Calculated properties

We ran DFT-PBE on the (110) surface of Mn2CoAu (P4/mmm) (8.4 Å film) (remark: not the ground state) and found that its workfunction is 4.5 eV.

When a neutral missing Mn atom in MgMnO2 (C2/m, monoclinic) (supercell of 32 atoms) is calculated with DFT (r2SCAN), the M_tot per cell is 7 Bohr magnetons and the largest on-site spin moment is 4.491 Bohr magnetons.